{"formula": "BaSrIn2O5", "sg": "Cc", "xc": "PBE", "lowest optical phonon frequency at Γ (imaginary shown as negative) [cm-1]": 74.65}
{"formula": "Na2Ta2P3Cl3", "sg": "Amm2", "xc": "PET-OMat-S (machine-learned potential)", "lowest optical phonon frequency at Γ (imaginary shown as negative) [cm-1]": -90.09}
{"formula": "GeCSi10", "sg": "Cm", "xc": "r²SCAN", "lowest optical phonon frequency at Γ (imaginary shown as negative) [cm-1]": 111.5}
{"formula": "InGa3Se4", "sg": "P3m1", "case": "+2.4% strain applied along the [11-20] axis", "xc": "r2SCAN+rVV10", "lowest optical phonon frequency at Γ (imaginary shown as negative) [cm-1]": 18.37}